{"formula": "an extra Rh atom in amorphous SiO2 of low density", "case": "charge -1, mean over cells' lowest sites", "xc": "DFT-r2SCAN", "remark": "this method missed its lab check; the glass is a bond-switching model", "NN distance around Rh [Å]": 2.01}
{"formula": "cubic Au", "sg": "Fm-3m", "case": "Rh_Au at the 60° 1/2⟨110⟩ dislocation, slip vector 1/2⟨110⟩ on (111), line sense along ⟨110⟩, one defect per 8.7 Å of dislocation length", "xc": "DFT-PBEsol", "d_NN(Rh) in the bulk [Å]": 2.85, "q_Löwdin(Rh), bulk [e]": -0.20}
{"formula": "an extra Rh atom in amorphous MgSiO3", "case": "charge +2, mean over cells' lowest sites", "xc": "DFT-r2SCAN", "remark": "this method missed its lab check; a learned potential made the glass", "NN distance around Rh [Å]": 2.09}
{"formula": "amorphous GeSe with one added Rh atom", "case": "net charge +1, mean of per-cell minimum-energy sites", "xc": "DFT-r2SCAN", "remark": "this method missed its lab check; a learned potential made the glass", "NN distance around Rh [Å]": 2.38}
{"formula": "amorphous Ta3N5 with one added Rh atom", "case": "net charge +1, mean of per-cell minimum-energy sites", "xc": "DFT-r2SCAN", "remark": "this method missed its lab check; a learned potential made the glass", "NN distance around Rh [Å]": 2.04}
{"formula": "amorphous GeO2 with one added Rh atom", "case": "net charge -1, mean of per-cell minimum-energy sites", "xc": "DFT-r2SCAN", "remark": "this method missed its lab check; a learned potential made the glass", "NN distance around Rh [Å]": 1.98}
{"formula": "an extra Rh atom in amorphous La2O3", "case": "charge +3, mean over cells' lowest sites", "xc": "DFT-r2SCAN", "remark": "this method missed its lab check; a learned potential made the glass", "NN distance around Rh [Å]": 1.90}